DFT results

[AM05] Cu₂Ni₃W (#123), on the lattice of WNi3Zn2: electronic DOS in a window of about ±0.2 eV centered on the Fermi energy = 0.852 states/eV per atom